Calculated properties

compound  case  theory  transition-state O–H bond length for the bond being broken [Å]  ν<sub>imag</sub> of the transition state (magnitude, slab frozen) [cm⁻¹]  Q<sub>ads</sub>^TS (Bader, net) [e]  ΔZPE‡ (forward) [eV]
the reaction HCOOH* → HCOO* + H* on Ru(0001) precovered with 1.3 hfac per nm²  1.59 nm² cell, hfac: hexafluoroacetylacetonate  rev-vdW-DF2  1.40  979  -0.37  -0.21